Simulation summary

H-terminated Si₀.₅Ge₀.₅(100)-(2×1) (one H per dimer atom), reaction Si-H* + BuSH → Si-SBu* + H2 (BuSH = butanethiol), cell footprint 1.22 nm²
functional: r²SCAN+rVV10
remark: one random arrangement of the alloy
bond distance of the new S-Si bond in the final state: 2.13 angstrom